According to DFT (PBEsol), FeB-type MnB (space group Pnma, no. 62) ((100) biaxial strain, ε = -2%) (remark: without LO-TO splitting) has a highest Γ-point phonon frequency of 822 cm-1.

According to hybrid DFT (HSE06), Ag2CdSiSe4 (space group I-42m, no. 121) (+1% [001] uniaxial strain, lateral dimensions fixed) (remark: without LO-TO splitting) has a highest Γ-point phonon frequency of 415 cm-1.